First-principles data

We ran r2SCAN+rVV10 on amorphous Hf60Ta29Al11 oxide (remark: a learned potential made the glass) and found that its high-frequency dielectric constant is 4.25 and its static dielectric constant is 18.4.

We ran r2SCAN+rVV10 on a-Al0.5Si0.5OxNy (N/(N+O) = 0.1) (remark: a learned potential made the glass) and found that its high-frequency dielectric constant is 2.65 and its static dielectric constant is 6.23.